Computed values

crystal  system  functional  remark  nuclear quadrupole interaction constant C_Q(¹¹⁵In) [MHz]
amorphous In-Zn oxide (In:Zn = 2:1)  In atom (bonded to 5 O; 3.14 Å from the defect) at interstitial H (charge -1; as a hydroxyl; nearest metals Zn at 2.4 Å, In at 2.8 Å, In at 2.9 Å, In at 3.0 Å and In at 3.1 Å)  LAK on r²SCAN geometries  such values missed their lab check, which had only other elements; a learned potential made the glass; metals trap two of the electrons, and in HSE06 such forms are almost never as stable as charge +1  -253